DFT results

TaZrN, (100) film, about 8 Å thick, with Al for the outermost Zr
functional: PBEsol
work function: 4.3 eV

FeNiB2(010) slab (#11), thickness t = 9.0 Å
functional: PBE
remark: doubtful
density of states within about 0.2 eV of the Fermi level: 0.476 states/eV per atom